Computed values

| Crystal | Symmetry | Theory | Result |
|---|---|---|---|
| orthorhombic GaPd$_{2}$Ba | Pmmn, orthorhombic | SevenNet-l3i5 (machine-learned potential) | Voigt–Reuss–Hill shear modulus 15.25 GPa; E$_{Hill}$ 41.62 GPa; Poisson's ratio from the Hill-averaged bulk and shear moduli 0.364; longitudinal wave velocity of the polycrystalline aggregate 3.168 km s⁻¹; polycrystalline transverse sound velocity 1.464 km s⁻¹; Debye temperature (elastic) 169.1 K |
| rhombohedral TaSc$_{6}$O$_{12}$ | R$\bar{3}$, rhombohedral | SevenNet-l3i5 (machine-learned potential) | Voigt–Reuss–Hill shear modulus 53.95 GPa; E$_{Hill}$ 143.9 GPa; elastic stiffness constant C$_{11}$ 205.0 GPa; elastic stiffness constant C$_{12}$ 114.4 GPa; elastic stiffness constant C$_{13}$ 103.1 GPa; elastic stiffness constant C$_{33}$ 252.2 GPa |
| orthorhombic Sc$_{3}$AsSeS | Imm2, orthorhombic | PET-OMAD-S (machine-learned potential) | Voigt–Reuss–Hill shear modulus 52.99 GPa; E$_{Hill}$ 133.5 GPa; Sc$_{3}$AsSe$_{2}$–Sc$_{3}$AsS$_{2}$ mixing energy (Immm endmembers as reference) 3.696 meV atom⁻¹; Poisson's ratio from the Hill-averaged bulk and shear moduli 0.259; longitudinal wave velocity of the polycrystalline aggregate 5.884 km s⁻¹; polycrystalline transverse sound velocity 3.353 km s⁻¹ |
| Zr4SnC2Se | P-6m2 | PET-MAD-S 1.6 (machine-learned potential) | Voigt–Reuss–Hill shear modulus 88.56 GPa; E$_{Hill}$ 215.4 GPa; elastic stiffness constant C$_{11}$ 235.3 GPa; elastic stiffness constant C$_{12}$ 60.31 GPa; elastic stiffness constant C$_{13}$ 75.11 GPa; elastic stiffness constant C$_{33}$ 247.1 GPa |
| hexagonal Cu$_{6}$La$_{2}$P$_{3}$ | P$\bar{6}$2m, hexagonal | PET-OMat-S (machine-learned potential) | Voigt–Reuss–Hill shear modulus 56.03 GPa; E$_{Hill}$ 142.6 GPa; elastic stiffness constant C$_{11}$ 169.6 GPa; elastic stiffness constant C$_{12}$ 70.29 GPa; elastic stiffness constant C$_{13}$ 69.37 GPa; elastic stiffness constant C$_{33}$ 182.0 GPa |
| tetragonal Al$_{2}$RhRu | P4/mmm, tetragonal | PET-OMat-S (machine-learned potential) | Voigt–Reuss–Hill shear modulus 106.9 GPa; E$_{Hill}$ 270.4 GPa; elastic stiffness constant C$_{11}$ 324.0 GPa; elastic stiffness constant C$_{12}$ 121.2 GPa; elastic stiffness constant C$_{13}$ 126.3 GPa; elastic stiffness constant C$_{33}$ 331.8 GPa |
| FeRh4ZnSnPb | I-4m2 | MACE-MPA-0 (machine-learned potential) | Voigt–Reuss–Hill shear modulus 33.19 GPa; E$_{Hill}$ 93.10 GPa; Γ-point frequency of the computational cell's topmost phonon branch 196.9 cm-1; FeRh$_{4}$ZnPb$_{2}$–FeRh$_{4}$ZnSn$_{2}$ mixing energy (P4/mmm endmembers as reference) 3.565 meV atom⁻¹; Poisson's ratio from the Hill-averaged bulk and shear moduli 0.403; longitudinal wave velocity of the polycrystalline aggregate 4.247 km s⁻¹ |
| CoCu2Al4 | R-3m | SevenNet-0 (machine-learned potential) | Voigt–Reuss–Hill shear modulus 37.17 GPa; E$_{Hill}$ 101.1 GPa; elastic stiffness constant C$_{11}$ 151.8 GPa; elastic stiffness constant C$_{12}$ 91.74 GPa; elastic stiffness constant C$_{13}$ 95.76 GPa; elastic stiffness constant C$_{33}$ 232.7 GPa |
| monoclinic Ag$_{4}$Au$_{3}$ | C2/m, monoclinic | PET-OMat-S (machine-learned potential) | Voigt–Reuss–Hill shear modulus 16.09 GPa; E$_{Hill}$ 45.86 GPa; Poisson's ratio from the Hill-averaged bulk and shear moduli 0.425; longitudinal wave velocity of the polycrystalline aggregate 3.050 km s⁻¹; polycrystalline transverse sound velocity 1.100 km s⁻¹; Debye temperature (elastic) 141.3 K |
| Ba2Zn2O2SeTe | P3m1 | SevenNet-l3i5 (machine-learned potential) | Voigt–Reuss–Hill shear modulus 20.59 GPa; E$_{Hill}$ 53.52 GPa; elastic stiffness constant C$_{11}$ 75.76 GPa; elastic stiffness constant C$_{12}$ 34.97 GPa; elastic stiffness constant C$_{13}$ 28.45 GPa; elastic stiffness constant C$_{33}$ 67.08 GPa |
| ThTlAuSeS2 | Cmcm | PET-OMat-S (machine-learned potential) | Voigt–Reuss–Hill shear modulus 9.06 GPa; E$_{Hill}$ 24.03 GPa; Γ-point frequency of the computational cell's topmost phonon branch 292.4 cm-1; ThTlAuSe$_{3}$–ThTlAuS$_{3}$ mixing energy (Cmcm endmembers as reference) 3.541 meV atom⁻¹; Poisson's ratio from the Hill-averaged bulk and shear moduli 0.326; longitudinal wave velocity of the polycrystalline aggregate 2.148 km s⁻¹ |
| monoclinic SnCdCu$_{2}$SeTe$_{3}$ | Cm, monoclinic | MACE-MPA-0 (machine-learned potential) | Voigt–Reuss–Hill shear modulus 15.54 GPa; E$_{Hill}$ 41.59 GPa; Poisson's ratio from the Hill-averaged bulk and shear moduli 0.338 |